First-principles data

Al3 Pt2 in P-3m1, 0.2 at.% Pt-rich | r2SCAN + transition-state theory with r2SCAN vibrations (remark: this method missed its lab check on diffusion in compounds; a lower path may exist) | Arrhenius activation energy at 300 °C of the net-transport (not tracer) diffusivity of Pt (along c) 2.08 eV | log10 of the net-transport (not tracer) diffusivity of Pt in cm²/s at 100 °C (along c) -35.4 | log10 of the net-transport (not tracer) diffusivity of Pt in cm²/s at 300 °C (along c) -25.5 | log10 of the net-transport (not tracer) diffusivity of Pt in cm²/s at 400 °C (along c) -22.8 | prefactor of the net-transport (not tracer) diffusivity of Pt (along c) 5e-08 cm²/s | activation volume of the net-transport (not tracer) diffusivity of Pt (along c) 2.41 atomic volumes